Simulation summary

* B2CoFe, (010)-oriented film, around 8 Å in thickness, indices relative to the ordered structure's axes, outermost Fe exchanged for Ni: GGA-PBEsol workfunction 5.15 eV
* AlIn3N6Sc2 in No. 156, Hg_In defect (site 2 of 3), 11.1% Hg-doped: WC calculated largest Eg near the Fermi energy 1.003 eV, calculated energy separation between the highest filled and lowest empty states 0.000 eV
* FeCoPtNi in P4mm: PET-OMat-S (machine-learned potential) K0 186 GPa
* (010)-oriented Cd3MgO4 surface in No. 38, t_film = 8.7 Å: GGA-PBEsol E_surf 2.04 J/m²
* Mg3S3SeZn in No. 38: GGA-PBE mass per unit volume 2.802 g/cm3, average nearest-neighbor distance ⟨dNN⟩ 2.428 Å, lattice parameter along the a axis 4.041 Å, lattice parameter b 8.060 Å, c lattice constant 11.41 Å, average distance from Zn to its 4 nearest neighbors 2.432 Å
* CdGeBrCl5, sheet: HSEsol (remark: doubtful) VBM depth below vacuum 8.36 eV
* In2AlGaSn8P4 in P-6m2: GGA-PBE mean atomic volume 24.8 Å^3/atom
* Fe3C2 in I4/mmm, (110) surface, 8.0 Å film: GGA-PBE workfunction 4.87 eV
* Nb3Ta in No. 225, neutral V_Ta defect, 32-atom cell, Ta-rich growth conditions: r²SCAN (remark: doubtful: it includes the strain energy of another functional's geometry) defect formation energy 2.33 eV
* Cd4SSe3 in No. 215, neutral V_Cd defect, 32-atom simulation cell: PBE+rVV10L (remark: doubtful: the moment doesn't fit the electron count, so bands are partly filled on this k-mesh) net μ_spin per cell 0.768 μB, maximum spin magnetic moment on a single atom 0.072 μB
* SrPb in Cmcm, (010) surface, 12.2 Å film: GGA-PBEsol average nearest-neighbor distance ⟨dNN⟩ 3.280 Å, geometric slab thickness excluding atomic radii 9.158 Å, closest atom–atom distance 3.114 Å
* Cu3Au-type Ni3Pt: r²SCAN DOS near EF (about ±0.2 eV) 1.203 states/eV per atom, degree of spin polarisation around EF -77.70 %, maximum spin magnetic moment on a single atom 0.928 μB
* (0001)-oriented A7 Sb surface, t_film = 3.7 Å: DFT-LDA CBM depth below vacuum 4.28 eV
* AsGa3In2N4 in No. 1: r²SCAN ΔEf -0.27 eV per atom
* Li2TaNbO6 in Amm2, (010) surface, 13.1 Å film: HSE06@PBE CBM depth below vacuum 3.48 eV
* (100)-oriented NbNi3 surface in No. 59, t_film = 8.4 Å: GGA-PBEsol workfunction 4.84 eV
* (010)-oriented Ge2SnTe3 surface in No. 8, t_film = 4.3 Å: HSE06@PBE VBM depth below vacuum 4.86 eV
* In4Te3S, sheet: r²SCAN+D3(BJ) (remark: doubtful) VBM depth below vacuum 5.75 eV
* hexagonal Li3P: HSE calculated largest Eg near the Fermi energy 1.336 eV, calculated energy separation between the highest filled and lowest empty states 1.336 eV
* W, Hf_W defect, 1 of 32 replaced: GGA-PBEsol DOS near EF (about ±0.4 eV) 0.437 states/eV per atom
* PbBrI in P3m1, sheet, 4 layers: DFT-LDA (remark: doubtful) CBM depth below vacuum 4.97 eV
* (010)-oriented Sr2PbO4-type Cd2O4Sn surface, t_film = 14.9 Å: DFT-LDA VBM depth below vacuum 6.14 eV
* WMoTe4 in Pmma, sheet, 2 layers: DFT-LDA VBM depth below vacuum 5.02 eV
* (110)-oriented chalcopyrite CuGaSe2 surface in No. 122, t_film = 7.9 Å: GGA-PBEsol E_surf 0.43 J/m²
* IPZr, neutral Zr_I defect in a sheet, 36-atom simulation cell: PBE0@PBE (remark: doubtful) CBM depth below vacuum 4.11 eV
* AuGaLi2 in No. 216, Cd_Li defect (next to 4 Ga and 4 Li), 1 of 16 replaced: WC DOS near EF (about ±0.4 eV) 0.287 states/eV per atom
* Au4BiGa2SbSn4 in No. 111: GGA-PBEsol mass per unit volume 10.02 g/cm3, average nearest-neighbor distance ⟨dNN⟩ 2.817 Å, lattice parameter along the a axis 6.601 Å, c lattice constant 6.592 Å, average distance from Sb to its 10 nearest neighbors 3.140 Å, average distance from Bi to its 10 nearest neighbors 3.173 Å
* AsIn2Pt8 in No. 123, Sn_In defect, 1 of 8 replaced: PET-MAD-S 1.6 (machine-learned potential) substitution energy 0.28 eV
* CuNi3, (111)-oriented film, ~8 Å thick, outermost Cu replaced by Ag: GGA-PBEsol workfunction 5.14 eV
* NbSe2 in No. 194, two-dimensional structure, 3-layer slab: DFT-LDA cleaving energy 0.37 J/m²
* NTi: GGA-PBE lattice parameter along the a axis 4.248 Å, mass per unit volume 5.363 g/cm3, average nearest-neighbor distance ⟨dNN⟩ 2.124 Å, closest atom–atom distance 2.124 Å [measured: a = 4.25 Å (rock-salt, annealed at 1700 C), density = 5.4 g/cm³ (cubic, 293 K)]
* Si6TaTiV in No. 3: r²SCAN mean atomic volume 13.7 Å^3/atom